## In4GaSb4P in Imm2
PET-OMAD-S (machine-learned potential) results
bulk modulus: 45 GPa

## In7As6Sb in R3m, rhombohedral
PET-OMat-S (machine-learned potential) results
bulk modulus: 47 GPa